We ran DFT-HSE06 on Li_Mg in B1 magnesium oxide (0 charge state, total spin 1/2, approximate point group C_4v) (remark: HSE06, which gave the structure, may spread the hole too far) and found that its net spin on all the Li atoms is 0.00 electrons, its net spin on all the Mg atoms is -0.03 electrons and its net spin on all the O atoms is 1.03 electrons.